DFT results

When cubic Ru2CrSb (ruthenium chromium antimonide) (space group Fm-3m) is calculated with r2SCAN, the N(EF) is 0.77 per eV per atom.
When cubic PdSb3 (palladium antimonide) (space group Im-3) is calculated with r2SCAN+rVV10, the Sb quadrupolar coupling constant CQ (absolute value) is 105 MHz and the position of the highest-frequency peak in the antimony NQR spectrum is 28.6 MHz.
We ran r2SCAN on Mg2Co2Ga (space group P4/mbm) and found that its Co quadrupolar coupling constant CQ (absolute value) is 54.9 MHz, its position of the highest-frequency peak in the cobalt NQR spectrum is 11.7 MHz, its principal component of the electric field gradient at the gallium site is 11.7 ×10²¹ V/m², its Ga quadrupolar asymmetry parameter ηQ is 0.00, its Ga quadrupolar coupling constant CQ (absolute value) is 48.6 MHz and its position of the highest-frequency peak in the gallium NQR spectrum is 24.3 MHz.
When orthorhombic SrMg2VF8 (strontium magnesium vanadium fluoride) (space group Cmmm) is calculated with r2SCAN+U shifted to the HSE06 gap, the direct optical absorption onset E_onset at 1 μm⁻¹ is 6.57 eV, the computed absorption onset energy minus bandgap is 2.76 eV, the direct optical absorption onset E_onset at 10 μm⁻¹ is 6.90 eV, the direct-transition absorption coefficient α(589 nm) is 0.00 per μm and the theoretical maximum power conversion efficiency of a 0.5 μm thick solar cell from direct absorption is 0.0 %.
When triclinic C15H18ClIN2O2Pt (space group P-1) is calculated with r2SCAN+rVV10, the mean Bader charge on nitrogen atoms is -1.27 e, the mean Bader charge on hydrogen atoms is 0.07 e, the mean Bader charge on platinum atoms is 0.83 e, the mean Bader charge on carbon atoms is 0.25 e, the mean Bader charge on oxygen atoms is -1.20 e and the mean Bader charge on iodine atoms is -0.43 e.
We ran r2SCAN on rhombohedral Ba4RhRe2O12 (barium rhodium rhenium oxide) (space group R3m) and found that its ρλ along the worst axis is 346 ×10⁻¹⁶ Ω m² and its transport spin polarization Pt is 100 %.
We ran r2SCAN on tetragonal Co-Rh-Ga compound CoRhGa2 (space group P4/mmm) and found that its principal component of the electric field gradient at the cobalt site is 1.19 ×10²¹ V/m², its Co quadrupolar asymmetry parameter ηQ is 0.71, its Co quadrupolar coupling constant CQ (absolute value) is 12.1 MHz, its position of the highest-frequency peak in the cobalt NQR spectrum is 2.45 MHz, its principal component of the electric field gradient at the rhodium site is -1.88 ×10²¹ V/m² and its Rh quadrupolar asymmetry parameter ηQ is 0.81.
When hexagonal La-Rh-Ga compound LaRh3Ga2 (space group P6/mmm) is calculated with r2SCAN, the C_abs/V of a small sphere in water (400–700 nm) is 20 μm²/μm³ and the C_abs/V of a small sphere in water (700–1350 nm) is 4.6 μm²/μm³.
When orthorhombic Rb2NaVSe4 (rubidium sodium vanadium selenide) (space group Fddd) is calculated with r2SCAN+rVV10, the electron effective mass along the a axis is 1.4 m_e, the me* along c is 3.2 m_e and the electron effective mass along the b axis is 8.2 m_e.
We ran r2SCAN on monoclinic C16H6S6 (space group C2/c) and found that its band gap Eg neglecting spin-orbit coupling (r2SCAN) is 1.58 eV.
When orthorhombic CrPO4 (space group Pnma) is calculated with r2SCAN+U, the elastic stiffness C44 is 71.3 GPa, the elastic stiffness C55 is 64.4 GPa and the elastic stiffness C66 is 76.4 GPa.
We ran r2SCAN+rVV10 on monoclinic CaYb(CN2)I2 (space group Cm) and found that its V/N is 25.1 A^3/atom.